Computed values

Crystal; Symmetry; Functional; TD-DFT reflectivity R at λ = 58.4 nm [%]; TD-DFT reflectivity R at λ = 30.4 nm [%]; TDDFT absorption depth at 58.4 nm [nm]; TDDFT absorption depth at 30.4 nm [nm]
GeNb2O7; C2/c; DFT-LDA; 12.3; 1.46; 6.9; 10.7
Bi2In6Hg; R-3m; DFT-LDA; 0.70; 0.47; 29.5; 17.7